DFT results

bixbyite In2O3 (Ia-3), Li on In's site, on the In site with 6 O neighbours at a mean 2.19 Å, net spin 1 μB at charge +1 and 0 μB at charge 0
functional: HSE06
remark: the same atoms are lower as another defect
mass-weighted displacement ΔQ between the charge states (+1/0): 3.09 amu^½ Å
largest displacement of an atom between the charge states (+1/0): 0.35 Å

interfacial Si dangling bond (O₂Si back-bonds) at the Si(001)/SiO<sub>2</sub> interface, structural model 2, 0.9 Å into the amorphous SiO2 from interface 1, total charge +1, reaction: Si-H + H in a bond of the channel → bare Si + H2
functional: r2SCAN
remark: one path at one site in one model; the bonds that change differ from those named; only H's modes are counted; the same calculation in HSE06 missed its lab check
zero-point correction to the forward barrier (with hydrogen): -0.117 eV
zero-point correction to the forward barrier (with deuterium): -0.083 eV
zero-point correction to the reverse barrier (with hydrogen): 0.031 eV
zero-point correction to the reverse barrier (with deuterium): 0.022 eV
zero-point correction to the reaction energy (with hydrogen): -0.148 eV
zero-point correction to the reaction energy (with deuterium): -0.105 eV

2L H-MoTe<sub>2</sub> (parallel, AbA BcB), under a vertical pressure of 1 GPa, sites lettered from the bottom, anions in capitals
functional: r²SCAN+rVV10
remark: not checked against measurements
electron transfer from the lower layer to the upper: 2.12 ×10¹² cm⁻²

amorphous TiO<sub>2</sub> with 4.1 OH per 100 Å² of surface, inhibitor layer of (dimethylamino)trimethylsilane (bound by SiMe3(NMe2) + H* → SiC3H9* + C2H7N), 1.46 nm² cell, 0.7 molecules per nm²
functional: r²SCAN+rVV10
remark: one patch of a glass that a learned potential made
mean length of the Si-O bonds to the surface: 1.66 Å
mean Bader charge of a molecule's largest adsorbed fragment: 0.88 e
change in the cell's dipole moment from the uninhibited surface (positive if its positive end points outward): 0.13 e Å

amorphous In-Ga-Zn oxide (In:Ga:Zn = 2:2:1), hydroxyl's O at interstitial H (charge +1)
functional: HSE06 on r²SCAN geometries
remark: such values missed their lab check; a learned potential made the glass; some sites include a lasting rearrangement of the glass
size of the quadrupole coupling C_Q of ¹⁷O (mean over 32 sites): 5.63 MHz
size of the quadrupole coupling C_Q of ¹⁷O (lowest of 32 sites): 2.83 MHz
size of the quadrupole coupling C_Q of ¹⁷O (highest of 32 sites): 7.39 MHz
scatter (1σ) of the size of the quadrupole coupling C_Q of ¹⁷O (over 32 sites): 0.94 MHz
size of the quadrupole coupling C_Q of ¹⁷O (mean over the 3 sites where it's bonded to 2 Ga): 5.89 MHz
size of the quadrupole coupling C_Q of ¹⁷O (mean over the 3 sites where it's bonded to 1 Ga and 1 Zn): 6.44 MHz

Hf2Ni2Sn (P42/mnm), r2SCAN structure
functional: HSE06 + Boltzmann transport with a constant mean free path
remark: not checked against measurements
transverse orbital magnetoresistance Δρ/ρ (averaged over three axes, with field times mean free path at 100 T nm): 2.2 %
transverse orbital magnetoresistance Δρ/ρ (averaged over three axes, with field times mean free path at 1000 T nm): 61 %
longitudinal orbital magnetoresistance Δρ/ρ (averaged over three axes, with field times mean free path at 100 T nm): 0.78 %
longitudinal orbital magnetoresistance Δρ/ρ (averaged over three axes, with field times mean free path at 1000 T nm): 16 %

gaseous RuCl⁻, quintet, anion of: ruthenium monochloride
functional: ωB97X-D3(BJ)
Hirshfeld charge on the Ru atom: -0.48 e
Hirshfeld charge on the Cl atom: -0.52 e
Hirshfeld spin population on the Ru atom: 3.83
Hirshfeld spin population on the Cl atom: 0.17

gas-phase reaction InH2Et → InH2 + Et
functional: ωB97M-V//PBE0-D3(BJ)
remark: not checked against measurements
bond dissociation enthalpy at 298 K: 248.1 kJ/mol
Gibbs energy of reaction at 298 K and 1 bar: 199 kJ/mol
Gibbs energy of reaction at 500 K and 1 bar: 165 kJ/mol
Gibbs energy of reaction at 700 K and 1 bar: 132 kJ/mol

W at the (221)[1-10] Σ9 STGB of fcc Cu, substituting for Cu, 2.61 solute atoms per nm²
functional: LAK + Landauer transport
remark: the same calculation in r2SCAN missed its lab check on pure metals' clean boundaries; may not be converged
specific resistance added to the clean boundary's: 1.06 fΩ m²
specific resistance: 1.31 fΩ m²
mean electron reflection probability: 59.9 %
Landauer conductance per area: 0.4569 ×10¹⁵ S/m²

N at the Σ19 (116)[1-10] symmetric tilt grain boundary in bcc Mo, one solute atom per 0.61 nm²
functional: r2SCAN
remark: not checked against measurements
free-surface segregation energy from an interstitial site in bulk Mo (negative if bound) (solute left where the cleavage finds it): -2.57 eV

interstitial H in amorphous InGaZnO4 of low density (5.53 g/cm³), 168-atom sample no. 3, Fermi level at the conduction band minimum, against ½H2
functional: DD-PBE0
remark: a learned potential made the glass; not checked against measurements
formation energy at the most stable site (charge +1): -0.45 eV
formation energy at the most stable site (charge -1, counting only the hydride at -1): 0.09 eV

adsorbed F atom on the bare (110) surface of tungsten, coverage 0.88 per nm²
functional: vdW-DF2
remark: the same calculation in r2SCAN+rVV10 missed its lab check
adsorption energy (negative if bound): -4.85 eV
adsorption energy (against half a free F2 molecule): -3.94 eV

amorphous HfO2 with 6.7 OH per nm², full inhibitor layer of acetylacetone (enol) (bound by Hacac + OH* → C5H7O2* + H2O), 1.19 nm² cell, 3.3 molecules per nm²
functional: rev-vdW-DF2//r²SCAN+rVV10
remark: r2SCAN+rVV10 missed its lab check on layers' densities and losses; one patch of a glass that a learned potential made
mean reaction energy per molecule: -0.41 eV
reaction energy of putting back the most weakly held molecule: -0.13 eV

HCN adsorbed on the Ir(211) surface
functional: rev-vdW-DF2
zero-point energy change on adsorption: 0.05 eV
net Bader charge on the adsorbate: -0.39 e
work function change on adsorption (one adsorbate per 1.09 nm²): -0.40 eV
highest harmonic wavenumber of the adsorbate: 3081 cm-1

GeSi<sub>3</sub> (No. 115), Re-for-Ge substitution (ReGe), an ordered alloy
functional: HSE06
distance from the Re atom to its nearest neighbour, Si (charge 0): 2.36 Å
displacement of the Re atom from the lattice site (charge 0): 0.01 Å
distance from the Re atom to its nearest neighbour, Si (charge -1): 2.34 Å
displacement of the Re atom from the lattice site (charge -1): 0.01 Å

α-Al2O3 (R-3c), interstitial O, charge +1, spin 1/2, about C1 symmetry, nucleus: O with 4 Al at 1.87 to 1.99 Å, 2.34 Å from the atom with the most spin
functional: HSE06
net p spin on the atom (in its PAW sphere): 0.032 electrons